At the DFT-PBE level, rhombohedral Pt₂Pd₃Fe₅ (R-3m) shows a ρ_calc of 11.52 g cm⁻³, an average nearest-neighbor distance ⟨d_NN⟩ of 2.570 Å, a lattice parameter a of 4.318 Å, a c lattice constant of 26.48 Å and an average distance from the Pd site to its first coordination shell of 2.780 Å.

At the DFT-PBE level, NiCuAl2 (P4/mmm) (-4.5% biaxial strain in the (110) plane) shows a lattice parameter a of 2.897 Å, a c lattice constant of 5.707 Å, a ρ_calc of 6.129 g cm⁻³, an average nearest-neighbor distance ⟨d_NN⟩ of 2.414 Å, a minimum first-shell distance around Cu of 2.464 Å and a longest Cu bond length in the first coordination shell of 2.897 Å.

At the DFT-PBEsol level, a 2D form of MnBr₂ (+1% biaxial strain in its plane) shows a lowest zone-centre optic mode frequency (negative when imaginary) of 86.56 cm^-1.

At the DFT-PBEsol level, Ga2BAl3N6 (P31m) (+2% biaxial strain in the (0001) plane, other dimensions held) shows an electron band mass of 0.27 m_0.

At the SevenNet-0+D3(BJ) (machine-learned potential) level, cubic GaSrLi₃Te₄ (P-43m) shows a modulus of rigidity (Hill average) of 10.08 GPa, a modulus of elasticity (Hill average) of 26.65 GPa, an elastic constant C11 of 42.54 GPa, an elastic constant C12 of 16.10 GPa, an elastic constant C44 of 8.40 GPa and an isotropic Poisson ratio (VRH) of 0.322.

At the PET-OMat-S (machine-learned potential) level, trigonal Zn₂Be₂SeSTe₂ (P3m1) shows a compression modulus of 55 GPa.

According to AM05, Cs2YAgF6 (Fm-3m) (+1.5% biaxial strain in the (110) plane) (remark: doubtful) has a directionally averaged hole effective mass (harmonic mean) of 2.384 m_0.

According to DFT (LDA), TiAl (P-6m2) (-2% biaxial strain in the (0001) plane) (remark: without LO-TO splitting) has a highest Γ-point phonon frequency of 354 cm^-1.

According to DFT-PBEsol, hexagonal PtCuCo (P6₃/mmc) (on the lattice of CoCuIn) has a magnetization M of 0.73 μB per atom.

According to PET-OMat-S (machine-learned potential), monoclinic CuNiRh₂ (Cm) has an average volume per atom of 12.8 Å^3/atom.

At the GFN1-xTB (tight binding) level, rhombohedral WVTi₃C₅ (R3m) shows an average volume per atom of 9.3 Å^3/atom.

According to PET-OMAD-S (machine-learned potential), Ga3Al2P4As (R3m) has an average volume per atom of 20.7 Å^3/atom.

According to revPBE, cubic AuYNa₂Br₆ (Fm-3m) has an E_f of -1.40 eV per atom.

At the AM05 level, tetragonal NbNO (I4₁md) (+3% biaxial strain in the (001) plane) shows an E(ε) − E(0) of 26.10 meV/atom and an avg. in-plane stress (+ = tension) of 10.57 GPa.

According to DFT-PBEsol, Ba3In2O5F2 (I4/mmm) has an E_f of -2.57 eV per atom.

At the GFN1-xTB (tight binding) level, anatase TiO₂ shows an energy relative to the rutile phase of 69.39 meV/atom.